We ran vdW-DF3-opt2 on V3MoSi2 [Fmm2, orthorhombic] and found that its density of states within about 0.2 eV of the Fermi level is 1.072 states/eV per atom.
When elpasolite Cs2NaInBr6 is calculated with r²SCAN+D3(BJ), the formation energy is -1.82 eV/atom.
We ran OFR2 on Zr5Zn [P-62m] and found that its calculated band gap is 0.00 eV.
When TiCuAl [P4/nmm] is calculated with MACE-MPA-0 (machine-learned potential), the elastic constant C44 is 97.83 GPa, the Poisson's ratio (Hill average) is 0.301, the longitudinal speed of sound in a polycrystal is 6.336 km/s, the transverse speed of sound in a polycrystal is 3.383 km/s and the elastic Debye temperature is 460.0 K.
When InAl3PSb3 [R3m] is calculated with PBEsol, the electron effective mass is 0.17 m_e.
When ZrVAl2 [P4/mmm, tetragonal] is calculated with HSE06, the density of states within about 0.2 eV of the Fermi level is 0.487 states/eV per atom, the shear modulus (Hill average) is 70.96 GPa, the Young's modulus (Hill average) is 179.7 GPa, the elastic constant C11 is 240.3 GPa, the elastic constant C12 is 56.04 GPa and the elastic constant C13 is 95.00 GPa.
We ran HSE12s on W2AlGaS8 [Cm] and found that its calculated band gap is 0.54 eV.
When HfTi4NbN6 [P4/mmm, tetragonal] is calculated with PET-OMAD-S (machine-learned potential), the elastic constant C44 is 105.3 GPa, the Poisson's ratio (Hill average) is 0.259, the longitudinal speed of sound in a polycrystal is 7.683 km/s, the transverse speed of sound in a polycrystal is 4.381 km/s and the elastic Debye temperature is 674.5 K.
When SbTaO4 [I41/a, tetragonal] is calculated with r²SCAN (remark: without LO-TO splitting), the highest zone-center phonon is 790 cm-1.
When PdZnF4 [I-4] is calculated with HSE06, the calculated band gap is 3.76 eV.
We ran PBEsol+DMFT on Ta4Cr3RuN4 [I4mm, tetragonal] and found that its largest lasting moment of a d shell in the paramagnet is 0.304 μB, its largest instantaneous moment of a d shell is 1.942 μB and its mass enhancement of the quasiparticles is 1.244.
We ran LDA on VRu2Zn [Fm-3m, cubic] (under 10 GPa pressure) and found that its lowest optical phonon at the zone centre (negative if imaginary) is 176.3 cm⁻¹.